Computed values

1. monoclinic Mg₄In₇Bi (C2/m): r2SCAN theoretical SOC-corrected band gap 0.00 eV
2. cubic Yb₄Os₇Ge₆ (Im-3m): r2SCAN theoretical SOC-corrected band gap 0.00 eV